First-principles data

Calculations on the (110) facet of Si2GeSn (space group Fmm2, no. 42) (slab thickness 13.0 Å, H-passivated) with DFT-HSE06 yield a calculated bandgap energy of 1.06 eV.